Relaxed structures from a DFT study of the reaction O-H* + MgCp2 → O-Mg(C5H5)* + CpH (first ligand exchange) on hydroxylated monoclinic ZrO2(-111), with 4.5 bridging OH per nm²

They can include metastable forms, forms that only their symmetry keeps from distorting, and reference structures, such as a clean host or a free molecule. Many lattices were held, and may come from another functional. Learned potentials proposed many of the starting structures, and made any amorphous part.

A slab (12 H, 78 O and 36 Zr atoms), relaxed in r2SCAN+rVV10 with the first 45 atoms held:
126
Lattice="11.9703 0 0 -4.9808 11.1149 0 0 0 27.5" pbc="T T F"
H 0.136 2.003 6.001
H 6.455 5.707 6.001
H 0.808 9.414 6
H 7.439 2.71 6.131
H 1.79 6.416 6.131
H -3.862 10.115 6.135
O -0.314 2.757 6.399
O 6.005 6.461 6.4
O 0.357 10.167 6.4
O 7.946 3.331 6.665
O 2.297 7.037 6.664
O -3.355 10.739 6.665
O 10.665 0.424 7.316
O 5.014 4.129 7.315
O -0.636 7.834 7.316
O 4.15 0.677 7.63
O 8.146 0.699 7.563
Zr 9.684 2.355 7.648
O -1.501 4.382 7.631
O 2.496 4.404 7.561
Zr 4.033 6.059 7.648
O -3.154 8.109 7.562
O 4.819 8.087 7.63
Zr -1.617 9.764 7.648
Zr 3.741 2.632 8.046
Zr -1.91 6.337 8.046
Zr 4.411 10.042 8.046
Zr 6.226 0.108 8.101
Zr 0.575 3.813 8.1
Zr 6.894 7.518 8.101
O 1.75 2.014 8.175
O 8.07 5.719 8.178
O 2.42 9.424 8.178
Zr 0.501 0.4 8.405
Zr 6.821 4.106 8.405
Zr 1.17 7.811 8.405
O 5.89 2.14 8.743
O 0.24 5.845 8.743
O 6.559 9.55 8.743
O -0.659 2.231 9.026
O 5.661 5.936 9.027
O 0.01 9.641 9.027
O 8.57 3.07 9.241
O 2.919 6.775 9.241
O -2.731 10.48 9.24
O 3.794 3.022 9.998
O -1.842 6.726 9.992
O 4.475 10.455 9.97
O 6.682 0.203 10.305
O 1.036 3.901 10.335
O 7.352 7.602 10.307
O 0.244 0.323 10.546
O 6.568 4.031 10.547
O 0.908 7.714 10.543
Zr 5.555 2.042 10.845
Zr 6.227 9.442 10.834
Zr -0.09 5.732 10.863
O 4.248 0.47 10.996
O -1.405 4.172 11.011
O 4.909 7.863 10.978
Zr 0.393 9.741 11.124
Zr -0.268 2.335 11.216
Zr 6.032 6.049 11.167
Zr 8.623 3.569 11.263
Zr 2.973 7.247 11.257
Zr -2.687 10.999 11.274
O 4.091 5.425 11.44
O -1.542 9.152 11.448
O 9.752 1.731 11.465
Zr 8.417 0.165 11.562
Zr 2.759 3.841 11.626
Zr -2.866 7.581 11.573
O 1.79 1.886 11.92
O 8.097 5.606 11.894
O 2.443 9.28 11.856
O 7.307 2.014 12.106
O 1.647 5.69 12.139
O -3.989 9.395 12.065
O 5.11 10.203 12.397
O 4.549 2.883 12.463
O -1.11 6.613 12.473
O 0.5 10.295 13.142
O -0.188 2.94 13.214
O 6.104 6.587 13.197
O 9.008 3.709 13.398
O 3.327 7.368 13.394
O -2.265 11.077 13.4
O 8.11 0.071 13.679
O -3.167 7.543 13.697
O 0.169 0.218 13.763
O 2.45 3.737 13.753
Zr 7.841 5.532 14.028
Zr 2.245 9.19 13.999
Zr 1.51 1.732 14.154
Zr 7.814 2.126 14.316
O 6.604 3.925 14.274
Zr 2.088 5.796 14.342
O 0.904 7.654 14.255
Zr -3.604 9.575 14.259
Zr 5.262 10.714 14.308
Zr 4.609 3.285 14.398
Zr -1.084 7.071 14.411
Zr -0.547 10.998 14.665
O 9.854 1.542 14.797
Zr -1.327 3.623 14.774
O 4.188 5.252 14.8
Zr 4.958 7.268 14.784
O 6.494 8.98 14.834
O 5.909 1.519 14.851
O 0.148 5.281 14.851
O -1.576 9.113 15.038
O 3.417 1.719 15.125
O -2.341 5.557 15.125
O 4.002 9.184 15.099
O 1.117 10.005 15.73
O 0.338 2.605 15.777
O 6.709 6.338 15.765
O -3.538 11.09 15.826
O 8.694 3.189 16.028
O 2.971 6.877 16.02
H 1.64 10.655 16.215
H 7.223 6.969 16.282
H 0.186 1.889 16.406
H 8.238 3.94 16.428
H 2.513 7.628 16.419
H -2.91 11.086 16.556

A slab (5 C, 16 H, 1 Mg, 78 O and 36 Zr atoms), relaxed in r2SCAN+rVV10 with the first 45 atoms held:
136
Lattice="11.9703 0 0 -4.9808 11.1149 0 0 0 27.5" pbc="T T F"
H 0.136 2.003 6.001
H 6.455 5.707 6.001
H 0.808 9.414 6
H 7.439 2.711 6.131
H 1.79 6.416 6.131
H -3.862 10.115 6.135
O -0.314 2.757 6.399
O 6.005 6.461 6.4
O 0.357 10.167 6.4
O 7.946 3.331 6.665
O 2.297 7.037 6.664
O -3.355 10.739 6.665
O 10.665 0.424 7.316
O 5.014 4.129 7.315
O -0.636 7.834 7.316
O 4.149 0.677 7.63
O 8.146 0.699 7.563
Zr 9.684 2.355 7.648
O -1.501 4.382 7.631
O 2.496 4.404 7.561
Zr 4.033 6.059 7.648
O -3.155 8.109 7.562
O 4.819 8.087 7.63
Zr -1.617 9.764 7.647
Zr 3.741 2.632 8.046
Zr -1.91 6.337 8.046
Zr 4.411 10.042 8.046
Zr 6.226 0.108 8.101
Zr 0.575 3.813 8.1
Zr 6.894 7.518 8.101
O 1.751 2.014 8.175
O 8.07 5.719 8.178
O 2.42 9.424 8.178
Zr 0.501 0.4 8.405
Zr 6.821 4.106 8.405
Zr 1.17 7.811 8.405
O 5.89 2.14 8.743
O 0.24 5.845 8.743
O 6.559 9.55 8.743
O -0.659 2.231 9.026
O 5.661 5.936 9.027
O 0.01 9.641 9.027
O 8.57 3.07 9.241
O 2.919 6.775 9.241
O -2.731 10.48 9.241
O 3.795 3.009 9.987
O -1.844 6.722 9.98
O 4.468 10.42 9.997
O 6.682 0.2 10.318
O 1.03 3.885 10.322
O 7.353 7.618 10.316
O 0.255 0.314 10.548
O 6.554 4.014 10.543
O 0.904 7.727 10.546
Zr 5.562 2.035 10.845
Zr 6.216 9.449 10.841
Zr -0.087 5.729 10.852
O 4.241 0.466 11.017
O -1.403 4.159 11.018
O 4.915 7.882 11.016
Zr -0.288 2.328 11.181
Zr 6.026 6.046 11.165
Zr 0.41 9.743 11.173
Zr 8.617 3.546 11.257
Zr 2.956 7.288 11.281
Zr -2.661 10.973 11.271
O 9.736 1.719 11.414
O 4.088 5.436 11.428
O -1.56 9.141 11.463
Zr 8.412 0.141 11.612
Zr 2.769 3.869 11.578
Zr -2.865 7.548 11.551
O 1.784 1.853 11.924
O 8.083 5.574 11.867
O 2.453 9.295 11.883
O 7.302 1.99 12.116
O 1.645 5.707 12.086
O -3.998 9.413 12.128
O 4.534 2.893 12.436
O -1.141 6.563 12.436
O 5.25 10.328 12.465
O -0.23 2.788 13.213
O 6.086 6.551 13.188
O 0.47 10.289 13.157
O 8.992 3.657 13.39
O 3.319 7.367 13.405
O -2.31 11.055 13.522
O -3.193 7.446 13.641
O 8.096 0.057 13.714
O 2.436 3.798 13.669
Zr 7.824 5.487 14.01
Zr 1.52 1.793 14.074
Zr 2.113 9.236 14.15
O 0.853 7.575 14.155
Zr -3.563 9.437 14.221
Zr 7.804 2.1 14.323
O 6.588 3.905 14.25
Zr 2.07 5.821 14.302
Zr 4.578 3.348 14.363
Zr -1.102 6.957 14.399
Zr 5.277 10.668 14.415
O 0.328 0.144 14.477
Zr 4.475 0.037 14.78
O 9.851 1.522 14.79
O 5.845 1.573 14.82
Zr -1.352 3.554 14.798
O 0.138 5.193 14.799
O 4.164 5.271 14.831
Zr 4.947 7.262 14.773
O 6.526 8.871 14.828
O 3.312 1.882 15.119
O -2.363 5.461 15.111
O -1.684 8.878 15.12
O 4.022 9.178 15.123
O 0.933 9.868 15.67
O 0.383 2.624 15.779
O 6.705 6.28 15.752
O 8.669 3.145 16.029
O 2.864 6.883 16.009
H 7.215 6.913 16.272
H 0.888 3.195 16.368
H 8.224 3.899 16.434
H 2.376 7.581 16.465
O -1.343 10.886 16.731
Mg -0.538 9.123 16.874
H 0.217 6.063 17.01
H 3.462 0.567 17.233
H -2.377 6.606 17.447
C -0.17 6.871 17.617
C -1.541 7.141 17.88
C 0.605 7.757 18.415
H 1.684 7.77 18.495
C -1.61 8.197 18.812
C -0.285 8.576 19.148
H -2.514 8.646 19.201
H -0.006 9.351 19.849

A slab (5 C, 16 H, 1 Mg, 78 O and 36 Zr atoms), relaxed in r2SCAN+rVV10 with the first 45 atoms held:
136
Lattice="11.9703 0 0 -4.9808 11.1149 0 0 0 27.5" pbc="T T F"
H 0.136 2.003 6.001
H 6.455 5.707 6.001
H 0.808 9.414 6
H 7.439 2.711 6.131
H 1.79 6.416 6.131
H -3.862 10.115 6.135
O -0.314 2.757 6.399
O 6.005 6.461 6.4
O 0.357 10.167 6.4
O 7.946 3.331 6.665
O 2.297 7.037 6.664
O -3.355 10.739 6.665
O 10.665 0.424 7.316
O 5.014 4.129 7.315
O -0.636 7.834 7.316
O 4.149 0.677 7.63
O 8.146 0.699 7.563
Zr 9.684 2.355 7.648
O -1.501 4.382 7.631
O 2.496 4.404 7.561
Zr 4.033 6.059 7.648
O -3.155 8.109 7.562
O 4.819 8.087 7.63
Zr -1.617 9.764 7.647
Zr 3.741 2.632 8.046
Zr -1.91 6.337 8.046
Zr 4.411 10.042 8.046
Zr 6.226 0.108 8.101
Zr 0.575 3.813 8.1
Zr 6.894 7.518 8.101
O 1.751 2.014 8.175
O 8.07 5.719 8.178
O 2.42 9.424 8.178
Zr 0.501 0.4 8.405
Zr 6.821 4.106 8.405
Zr 1.17 7.811 8.405
O 5.89 2.14 8.743
O 0.24 5.845 8.743
O 6.559 9.55 8.743
O -0.659 2.231 9.026
O 5.661 5.936 9.027
O 0.01 9.641 9.027
O 8.57 3.07 9.241
O 2.919 6.775 9.241
O -2.731 10.48 9.241
O 3.801 3.028 9.993
O -1.855 6.725 9.982
O 4.479 10.433 9.989
O 6.681 0.21 10.311
O 1.035 3.893 10.318
O 7.351 7.607 10.314
O 6.559 4.02 10.541
O 0.902 7.715 10.543
O 0.249 0.32 10.554
Zr -0.091 5.732 10.842
Zr 5.552 2.035 10.856
Zr 6.232 9.446 10.852
O 4.237 0.47 10.991
O -1.405 4.159 11.005
O 4.915 7.875 11.014
Zr 6.039 6.039 11.143
Zr 0.386 9.752 11.146
Zr -0.279 2.341 11.18
Zr 8.619 3.552 11.262
Zr 2.965 7.264 11.27
Zr -2.678 10.97 11.28
O 9.746 1.726 11.425
O 4.1 5.438 11.443
O -1.554 9.134 11.432
Zr 8.424 0.164 11.579
Zr 2.776 3.862 11.596
Zr -2.88 7.569 11.581
O 2.44 9.296 11.831
O 1.787 1.883 11.909
O 8.087 5.577 11.88
O 7.299 1.999 12.113
O 1.658 5.685 12.095
O -3.998 9.406 12.115
O -1.166 6.537 12.421
O 4.541 2.899 12.468
O 5.208 10.28 12.463
O -0.215 2.839 13.21
O 6.11 6.556 13.181
O 0.442 10.319 13.157
O 8.991 3.656 13.399
O 3.365 7.381 13.433
O -2.3 11.069 13.421
O 8.114 0.055 13.675
O 2.475 3.793 13.719
O -3.209 7.464 13.697
Zr 7.879 5.474 14.024
O 0.893 7.569 13.991
Zr 2.121 9.233 13.983
Zr 1.549 1.773 14.055
O 0.266 0.181 14.3
Zr 7.75 2.086 14.34
O 6.568 3.916 14.259
Zr 2.066 5.828 14.321
Zr -3.501 9.52 14.336
Zr 4.581 3.3 14.417
Zr -1.058 6.968 14.352
Zr 5.247 10.673 14.406
Zr 5.055 7.269 14.708
O 9.84 1.516 14.81
Zr -1.347 3.533 14.797
O -1.446 8.917 14.785
O 6.485 8.906 14.838
Zr -0.566 10.909 14.849
O 5.834 1.537 14.85
O 0.18 5.215 14.863
O 4.118 5.323 15.002
O 3.342 1.779 15.139
O -2.322 5.457 15.119
O 3.927 9.165 15.214
O 1.146 9.896 15.654
O 0.399 2.578 15.776
O 6.744 6.279 15.752
O 8.637 3.143 16.029
O -2.617 10.529 16.053
O 2.411 7.044 16.161
H 0.903 3.187 16.328
H 7.257 6.894 16.289
H 8.186 3.889 16.443
H 1.925 0.163 16.476
H 2.841 6.504 16.836
Mg 2.565 9.018 16.844
H 5.377 9.98 17.923
H 8.302 0.584 18.143
C 4.385 9.744 18.291
C 3.303 10.647 18.404
C 3.953 8.474 18.742
H 4.561 7.58 18.813
C 2.199 9.938 18.946
C 2.599 8.596 19.154
H 1.226 10.355 19.175
H 1.991 7.809 19.582

A slab (5 C, 16 H, 1 Mg, 78 O and 36 Zr atoms), relaxed in r2SCAN+rVV10 with the first 45 atoms held:
136
Lattice="11.9703 0 0 -4.9808 11.1149 0 0 0 27.5" pbc="T T F"
H 0.136 2.003 6.001
H 6.455 5.707 6.001
H 0.808 9.414 6
H 7.439 2.71 6.131
H 1.79 6.416 6.131
H -3.862 10.115 6.135
O -0.314 2.757 6.399
O 6.005 6.461 6.4
O 0.357 10.167 6.4
O 7.946 3.331 6.665
O 2.297 7.037 6.664
O -3.355 10.739 6.665
O 10.665 0.424 7.316
O 5.014 4.129 7.315
O -0.636 7.834 7.316
O 4.15 0.677 7.63
O 8.146 0.699 7.563
Zr 9.684 2.355 7.648
O -1.501 4.382 7.631
O 2.496 4.404 7.561
Zr 4.033 6.059 7.648
O -3.154 8.109 7.562
O 4.819 8.087 7.63
Zr -1.617 9.764 7.648
Zr 3.741 2.632 8.046
Zr -1.91 6.337 8.046
Zr 4.411 10.042 8.046
Zr 6.226 0.108 8.101
Zr 0.575 3.813 8.1
Zr 6.894 7.518 8.101
O 1.75 2.014 8.175
O 8.07 5.719 8.178
O 2.42 9.424 8.178
Zr 0.501 0.4 8.405
Zr 6.821 4.106 8.405
Zr 1.17 7.811 8.405
O 5.89 2.14 8.743
O 0.24 5.845 8.743
O 6.559 9.55 8.743
O -0.659 2.231 9.026
O 5.661 5.936 9.027
O 0.01 9.641 9.027
O 8.57 3.07 9.241
O 2.919 6.775 9.241
O -2.731 10.48 9.24
O 3.795 3.008 9.987
O -1.844 6.72 9.982
O 4.468 10.419 9.997
O 6.681 0.2 10.318
O 1.03 3.885 10.322
O 7.353 7.617 10.316
O 0.254 0.312 10.548
O 6.554 4.013 10.543
O 0.903 7.726 10.546
Zr 5.561 2.034 10.845
Zr 6.215 9.448 10.841
Zr -0.088 5.73 10.853
O 4.24 0.466 11.019
O -1.403 4.16 11.021
O 4.915 7.881 11.018
Zr -0.288 2.327 11.18
Zr 6.026 6.045 11.167
Zr 0.409 9.743 11.172
Zr 8.616 3.545 11.258
Zr 2.956 7.287 11.28
Zr -2.661 10.973 11.271
O 9.735 1.719 11.414
O 4.086 5.435 11.429
O -1.561 9.14 11.462
Zr 8.412 0.141 11.611
Zr 2.769 3.868 11.578
Zr -2.865 7.547 11.553
O 1.784 1.852 11.922
O 8.083 5.574 11.869
O 2.452 9.295 11.882
O 7.301 1.99 12.116
O 1.645 5.707 12.088
O -3.999 9.412 12.128
O 4.535 2.893 12.437
O -1.139 6.566 12.438
O 5.248 10.326 12.463
O -0.232 2.782 13.212
O 6.083 6.545 13.189
O 0.466 10.282 13.159
O 8.989 3.656 13.39
O 3.316 7.367 13.404
O -2.312 11.054 13.521
O -3.195 7.444 13.644
O 8.094 0.055 13.712
O 2.434 3.794 13.669
Zr 7.819 5.486 14.013
Zr 1.518 1.791 14.073
Zr 2.109 9.236 14.149
O 0.854 7.57 14.171
Zr -3.566 9.436 14.22
Zr 7.803 2.098 14.323
O 6.587 3.903 14.26
Zr 2.07 5.818 14.3
Zr 4.577 3.343 14.364
Zr -1.105 6.955 14.406
Zr 5.275 10.666 14.414
O 0.326 0.142 14.479
Zr 4.472 0.032 14.783
O 9.849 1.519 14.789
O 5.843 1.568 14.819
Zr -1.355 3.551 14.797
O 0.137 5.184 14.789
O 4.16 5.267 14.827
Zr 4.939 7.261 14.777
O 6.522 8.87 14.828
O 3.309 1.878 15.121
O -2.364 5.459 15.114
O -1.686 8.884 15.118
O 4.017 9.179 15.127
O 0.932 9.865 15.672
O 0.38 2.62 15.779
O 6.699 6.28 15.755
O 8.672 3.141 16.03
O 2.884 6.883 16.008
H 7.207 6.921 16.267
H 0.889 3.197 16.359
H 8.226 3.896 16.433
H 2.408 7.593 16.458
O -1.328 10.89 16.741
H 0.086 6.024 16.947
Mg -0.543 9.118 16.874
H 3.463 0.572 17.236
H -2.48 6.657 17.428
C -0.264 6.838 17.568
C -1.62 7.151 17.861
H 1.635 7.646 18.441
C 0.555 7.68 18.374
C -1.637 8.19 18.813
C -0.294 8.514 19.135
H -2.518 8.662 19.226
H 0.026 9.263 19.848

A slab (5 C, 16 H, 1 Mg, 78 O and 36 Zr atoms), relaxed in r2SCAN+rVV10 with the first 45 atoms held:
136
Lattice="11.9703 0 0 -4.9808 11.1149 0 0 0 27.5" pbc="T T F"
H 0.136 2.003 6.001
H 6.455 5.707 6.001
H 0.808 9.414 6
H 7.439 2.71 6.131
H 1.79 6.416 6.131
H -3.862 10.115 6.135
O -0.314 2.757 6.399
O 6.005 6.461 6.4
O 0.357 10.167 6.4
O 7.946 3.331 6.665
O 2.297 7.037 6.664
O -3.355 10.739 6.665
O 10.665 0.424 7.316
O 5.014 4.129 7.315
O -0.636 7.834 7.316
O 4.15 0.677 7.63
O 8.146 0.699 7.563
Zr 9.684 2.355 7.648
O -1.501 4.382 7.631
O 2.496 4.404 7.561
Zr 4.033 6.059 7.648
O -3.154 8.109 7.562
O 4.819 8.087 7.63
Zr -1.617 9.764 7.648
Zr 3.741 2.632 8.046
Zr -1.91 6.337 8.046
Zr 4.411 10.042 8.046
Zr 6.226 0.108 8.101
Zr 0.575 3.813 8.1
Zr 6.894 7.518 8.101
O 1.75 2.014 8.175
O 8.07 5.719 8.178
O 2.42 9.424 8.178
Zr 0.501 0.4 8.405
Zr 6.821 4.106 8.405
Zr 1.17 7.811 8.405
O 5.89 2.14 8.743
O 0.24 5.845 8.743
O 6.559 9.55 8.743
O -0.659 2.231 9.026
O 5.661 5.936 9.027
O 0.01 9.641 9.027
O 8.57 3.07 9.241
O 2.919 6.775 9.241
O -2.731 10.48 9.24
O 3.804 3.024 9.994
O -1.857 6.712 9.996
O 4.467 10.439 9.98
O 6.684 0.202 10.321
O 1.033 3.911 10.322
O 7.355 7.592 10.316
O 0.231 0.312 10.542
O 0.912 7.722 10.548
O 6.568 4.027 10.551
Zr 6.239 9.436 10.843
Zr 5.55 2.038 10.863
Zr -0.091 5.741 10.85
O 4.25 0.461 11.011
O -1.406 4.168 11.022
O 4.912 7.869 10.997
Zr -0.288 2.344 11.161
Zr 6.042 6.051 11.173
Zr 0.388 9.752 11.162
Zr -2.687 10.942 11.247
Zr 8.615 3.558 11.267
Zr 2.971 7.264 11.264
O 9.745 1.728 11.437
O 4.096 5.437 11.426
O -1.551 9.127 11.407
Zr 8.42 0.159 11.575
Zr 2.787 3.872 11.597
Zr -2.879 7.577 11.611
O 1.783 1.874 11.829
O 8.098 5.581 11.912
O 2.437 9.291 11.883
O 7.307 2.007 12.12
O 1.653 5.696 12.127
O -3.995 9.392 12.082
O 5.158 10.241 12.418
O 4.537 2.882 12.474
O -1.107 6.594 12.462
O -0.204 2.841 13.21
O 6.109 6.585 13.2
O 0.434 10.211 13.205
O 9.027 3.662 13.419
O 3.321 7.375 13.396
O -2.272 11.067 13.353
O 8.111 0.064 13.698
O 2.434 3.728 13.705
O -3.184 7.494 13.728
Zr 1.543 1.728 13.915
O 0.215 0.178 14.027
Zr 7.84 5.52 14.042
Zr 2.181 9.179 14.024
Zr 7.765 2.088 14.345
O 6.602 3.896 14.269
Zr 2.106 5.77 14.336
O 0.934 7.565 14.308
Zr 5.246 10.659 14.347
Zr 4.611 3.282 14.446
Zr -1.066 6.979 14.406
Zr -3.544 9.575 14.426
O 4.192 5.254 14.721
O 5.856 1.485 14.825
Zr -1.348 3.57 14.773
Zr 4.955 7.266 14.787
Zr -0.681 10.916 14.79
O 9.898 1.5 14.875
O 0.167 5.147 14.858
O -1.446 8.939 14.893
O 6.492 8.957 14.917
O 3.314 1.756 15.109
O -2.339 5.481 15.142
O 3.968 9.167 15.116
O 6.687 6.284 15.772
O 1.074 9.979 15.769
H -0.119 1.554 15.942
O 0.516 2.284 15.859
O -2.83 10.781 15.919
O 8.656 3.134 16.044
O 3.019 6.823 16.037
H 7.183 6.884 16.341
H 1.584 10.621 16.276
H 8.199 3.883 16.449
H 2.564 7.57 16.446
Mg 2.265 1.44 16.767
H 5.343 3.937 16.902
C 4.594 3.304 17.379
H 2.87 4.698 17.544
H 5.717 1.427 17.803
C 3.306 3.731 17.767
C 4.812 2.012 17.911
C 3.671 1.636 18.644
C 2.725 2.713 18.561
H 1.796 2.792 19.116
H 3.566 0.741 19.247
